Computed values

Compound	Functional	Result
BaSe3(100) (P-421m)/MgI2(0001) (P-3m1), fit 2	r²SCAN+rVV10	work of separation W_sep 0.201 J m⁻²; minimum atom–atom distance between film and substrate 3.70 Å; interface dipole barrier 0.221 eV
Sr2Nb5O9(001) (P4/mmm)/Au(100) (Fm-3m)	r²SCAN+rVV10	work of separation W_sep 1.62 J m⁻²; minimum atom–atom distance between film and substrate 3.35 Å; Φ(Sr2Nb5O9) − Φ(Au) -3.62 eV
MoTe2(0001) (P63/mmc)/AlInAs2(001) (P-4m2) [zincblende (100)]	r²SCAN+rVV10	work of separation W_sep 0.336 J m⁻²; minimum atom–atom distance between film and substrate 3.21 Å; interface dipole barrier -0.366 eV
Amm2 BaTiO3(100) on P63/mmc MoSe2(0001), fit 2	r²SCAN+rVV10	work of separation W_sep 0.506 J m⁻²; minimum atom–atom distance between film and substrate 2.93 Å; interface dipole barrier 0.370 eV
Ta3N5(001) (Cmcm)/InSe(0001) (R3m)	r²SCAN+rVV10	work of separation W_sep 0.490 J m⁻²; minimum atom–atom distance between film and substrate 2.91 Å; interface dipole barrier 0.275 eV
GeO2(10-10) (P3121)/LaGaO3(110) (Pnma)	r²SCAN+rVV10	work of separation W_sep 2.74 J m⁻²; minimum atom–atom distance between film and substrate 1.77 Å; interface dipole barrier 3.80 eV
F-43m AlAs(111)A on I222 Ag2BaSnSe4(010)	r²SCAN+rVV10	work of separation W_sep 1.05 J m⁻²; minimum atom–atom distance between film and substrate 2.31 Å; interface dipole barrier -0.334 eV
PtS2(0001) (P-3m1)/CaSO4(100) (Cmcm)	r²SCAN+rVV10	work of separation W_sep 0.317 J m⁻²; minimum atom–atom distance between film and substrate 3.07 Å; interface dipole barrier 0.0150 eV